Calculated properties

isolated titanium adatom on the (111) surface of aluminum subjected to 1.5% tensile biaxial strain; transition-state theory on PBEsol with r²SCAN+rVV10's prefactor (remark: not checked against measurements); k_hop per path along the easiest direction (T = 25 °C): 2.4e+09 s⁻¹; k_hop per path along the easiest direction (T = 100 °C): 1e+10 s⁻¹; k_hop per path along the easiest direction (T = 250 °C): 5.3e+10 s⁻¹; k_hop per path along the easiest direction (T = 400 °C): 1.3e+11 s⁻¹
adsorbed Ta atom on the Al-terminated Al3Ta(110) surface precovered with 8.6 F atoms/nm², 1.4 nm² cell; rev-vdW-DF2 (remark: the surface itself rearranges); shortest bond from adsorbate Ta to surface Ta: 2.63 Å; minimum adsorbate–surface Ta–Al distance: 2.70 Å
gaseous (SiH2O)3, name: cyclotrisiloxane; binary-encounter-Bethe (BEB) theory on G0W0 levels//ωB97X-D3(BJ) (remark: this method missed its lab check); peak electron-impact TICS: 14.7 Å²
PtAl2 (Fm-3m), Bi diffusion by exchange with a vacancy, on Al's site, paired with a vacancy of Al, rich limits set by the pure elements or spontaneous vacancies, ignoring other compounds; r²SCAN (remark: this method missed its lab check; diffusion in real samples may be far faster); activation energy for diffusion including vacancy formation in the platinum-rich limit: 1.55 eV; activation energy for diffusion including vacancy formation in the aluminum-rich limit: 3.00 eV
reaction Rh(EtCp)(chd)* → Rh(cyclo[CH2CHCHCHCHCH])(EtCp)* + H* on Rh(111) precovered with 7.6 CO per nm², 1.57 nm² cell, chd: 1,3-cyclohexadiene; rev-vdW-DF2 (remark: this method missed its lab check on clean surfaces' barriers); forward activation barrier from the adsorbed reactant: 0.72 eV; difference in gas-referenced transition-state energy between the covered and clean surfaces (covered − clean): -0.66 eV
thermal ALD of Ru on Ru(0001) from Ru(hfac)2(CO)2, then O2, then CH3OH, doses: 10 Pa for 2 s then 100 Pa for 10 s then 100 Pa for 10 s, with 5 s purges, hfac: hexafluoroacetylacetonate; a mean-field microkinetic model on optB88-vdW//rev-vdW-DF2 (worse than guessing on published processes) (remark: this model missed its lab check; the model has no sink for the precursor's carbon, so any that stays limits growth; the window has gaps); lower limit of the ALD temperature window (scanned from 50 to 400 °C): 125 °C
near-interface Ga dangling bond backed by three As, Al2O3 on In0.5Ga0.5As(110), 0.8 Å into the In0.5Ga0.5As from interface 2, the lower (110) face of In0.5Ga0.5As against Al2O3, total charge 0, reaction: Ga• + H2 → Ga-H + H; HISS (remark: one path at one site in one model; may include a change elsewhere in the stack; not checked against measurements); reaction energy from isolated reactants to isolated products: 1.40 eV
ordered Hf0.5Zr0.5O2 (Pc), vacancy–La defect pair (VO–LaHf), polar orthorhombic phase, Hf and Zr in alternate (001) planes, charge 0, spin 1/2, on the O site with 2 Hf and 1 Zr at a mean 2.11 Å, about C1 symmetry, nucleus: O with 1 Hf at 2.10 Å, 2 Zr at 2.13 to 2.26 Å and 1 La at 2.49 Å, 5.95 Å from the atom with the most spin; HSE; ¹⁷O isotropic hyperfine coupling constant: -8.35 MHz; anisotropic ¹⁷O hyperfine coupling constant b (A∥ = a + 2b): -1.17 MHz; net unpaired spin inside the atomic Voronoi polyhedron: 0.009 electrons; s contribution to the site's PAW-sphere spin magnetisation: 0.001 electrons; net p-electron spin within the atom's projector augmented-wave sphere: 0.005 electrons
Cu (Fm-3m), randomly distributed Ge_Cu substitutional defects, 2.9 per 100 lattice sites; GGA-PBEsol; typical nearest-neighbor distance d(Ge–Ge): 3.96 Å; typical nearest-neighbor distance from Ge to Cu: 2.52 Å; typical nearest-neighbor distance d(Cu–Cu): 2.51 Å
wurtzite GaN, Mn–B defect pair (MnGa–BGa), charge -1, spin 5/2, about C1 symmetry, nucleus: Ga with 4 N at 1.91 to 1.96 Å, 3.2 Å from the atom with the most spin; PBEsol on HSE06 geometries (remark: the isotropic part lacks core polarization); gallium-69 contact hyperfine constant: 10.2 MHz; ⁶⁹Ga anisotropic hyperfine parameter b (A∥ = a + 2b): 0.62 MHz
(001)Si/SiO2 structure, O atom (bonded to 2 Si at 1.61 to 1.64 Å with an angle of 134°; 3.1 Å from the defect's centre; 0.3 Å into the amorphous SiO2 from the interface) at a Si dangling bond (backed by three O) with added OH (charge 0; 2.6 Å into the amorphous SiO2 from the interface) in a stack; PBEsol ΔSCF on HSE06 geometries (remark: atoms' shifts narrowly missed their lab check; one small model of the interface); O 1s core-level shift with respect to the mean binding energy in the interior of a-SiO2 without the defect: -0.83 eV; initial-state term of the O 1s XPS chemical shift, measured from the mean peak position within the amorphous SiO2 layer of the model without the defect: 0.12 eV; total minus initial-state O 1s BE shift, both measured from the mean line inside the amorphous SiO2 with the defect absent: -0.95 eV
4H-SiC, vacancy–Ti defect pair (VSi–TiSi), on the hexagonal site of Si and the quasi-cubic site of Si, net spin 2 μB at charge 0 and 3 μB at charge -1, in a metastable form at charge 0; r²SCAN (remark: the same atoms are lower as another defect; may be a broken-symmetry spin state; the spin is unsure; the pair isn't bound at some charges; this method missed its lab check); acceptor ionization energy (0/-): 0.63 eV; E_CBM - E(0/-): 1.97 eV
RhSi (Pnma); r²SCAN; average Bader atomic charge, Rh: -0.81 e; average Bader atomic charge, Si: 0.81 e
Si_Hf near the interface of amorphous SiO2 capped with orthorhombic Hf0.5Zr0.5O2(100), 6.3 Å into the orthorhombic Hf0.5Zr0.5O2 from interface 1, at a site bonded to 7 O; HSE (remark: one site in one model; a metastable level; involves a charge at which the stack's own anions bond to each other; this method missed its lab check); thermodynamic transition level (+2/+1) with respect to the valence band maximum of orthorhombic Hf0.5Zr0.5O2: 1.30 eV; ε(+2/+1) below the CBM of orthorhombic Hf0.5Zr0.5O2: 4.27 eV; ε(+2/+1) − E_VBM, a-SiO2: 1.96 eV; energy from the +2/+1 transition level up to the amorphous SiO2 CBM: 5.52 eV
ZrB2 (P6/mmm), Sn-for-Zr substitution (SnZr), rich limits set by the pure elements or spontaneous vacancies, ignoring other compounds; PBEsol on r²SCAN geometries (remark: not checked against measurements; may not be converged with the cell's size); heat of solution of bulk tin at the Zr-rich limit: 6.50 eV; heat of solution of bulk tin at the B-rich limit: 3.26 eV
Ti2AlC (P6_3/mmc), bound He–vacancy pair, with the vacancy on the C site,, He next to 3 Ti, including the vacancy's formation, He taken from He gas, removed C referred to the pure element; PBEsol on rescaled r²SCAN geometries (remark: not checked against measurements); dissolution energy neglecting zero-point vibrations: 5.23 eV; energy of solution corrected for zero-point vibrations using r2SCAN frequencies: 5.31 eV